DFT results

Compound	Space group	Method	Remark	Calculated band gap [eV]
InIr4Se8	#216	DFT (r2SCAN)	-	0.00
Sr2Cu2ThSe5	#12	hybrid DFT (HSE06)	-	1.33
AgAuF5	#2	hybrid DFT (HSE06)	-	2.48
Li2PbPuS4	P2/m	DFT (r2SCAN)	-	0.25
CsYVBr6	P312	r2SCAN+U+rVV10	-	3.15
Dy2Zn(SO4)2(TeO3)2	P-1	DFT (r2SCAN)	4f levels left out	4.59
BaLa4Te5	#12	hybrid DFT (HSE06)	-	0.00
Ca4(CN2)N2	#62	hybrid DFT (HSE06)	-	2.79
Sr6Ca2Co3Fe5O24	P2	hybrid DFT (HSE06)	-	0.00
YScZr	#12	DFT (r2SCAN)	-	0.00
TaPt8Zn2	#12	DFT (r2SCAN)	-	0.00
Rb6IF12	#148	hybrid DFT (HSE06)	-	0.11
Ba2BiNiO6	Fm-3m	hybrid DFT (HSE06)	-	0.00
Rb3Ag2PbCl9	P-3m1	hybrid DFT (HSE06)	-	0.00
Na5AgAs2	#194	hybrid DFT (HSE06)	-	0.90
PaPu4O10	I4/m	hybrid DFT (HSE06)	-	0.12
NaTlBeF4	P21/m	r2SCAN+rVV10	-	5.17
ordered Mg0.25Hg0.75S	#215	GW (G0W0@r2SCAN)	-	1.48
WNi9Si2	#123	DFT (r2SCAN)	-	0.00
YNb2N4	#63	hybrid DFT (HSE06)	-	0.00
AgBiSn2Se4	#10	hybrid DFT (HSE06)	-	0.00
Cs2AuNbS4	#70	hybrid DFT (HSE06)	-	2.53
Li3Sc3USe8	R-3m	DFT (r2SCAN)	-	0.25
K2Au(HF2)F4	#2	hybrid DFT (HSE06)	-	4.72
KBeCrTe3	#63	hybrid DFT (HSE06)	-	0.00
Sr2MgSbO6	#225	hybrid DFT (HSE06)	-	0.00
Na2AcPuO6	P21/c	hybrid DFT (HSE06)	-	3.31
HfRhGe2	#55	DFT (r2SCAN)	-	0.00
dicalcium manganate (Ca2MnO4)	#139	r2SCAN+U	-	1.40
K4RaH6	#63	DFT (r2SCAN)	-	3.21
Sr2Au7Ga	P-4m2	DFT (r2SCAN)	-	0.00
Zr6TiRh5	Immm	DFT (r2SCAN)	-	0.00